Simulation summary

When SiCl$_2$SiCl$_3$* → SiCl$_3$* + SiCl$_2$* on Si-terminated tetragonal MoSi$_2$(112) is calculated with rev-vdW-DF2 (remark: this method missed its lab check; only an estimate, as no saddle converged), the E$_a$ from the adsorbed reactant is 0.56 eV. When SiH$_3$N(CH$_3$)$_2$* → N(CH$_3$)$_2$* + SiH$_3$* on W(110) is calculated with optB88-vdW//rev-vdW-DF2 (remark: the same calculation in rev-vdW-DF2 missed its lab check; it probably has a faster way to split), the E$_a$ from the adsorbed reactant is 0.48 eV and the transition-state energy relative to the gas-phase reactant is -2.63 eV.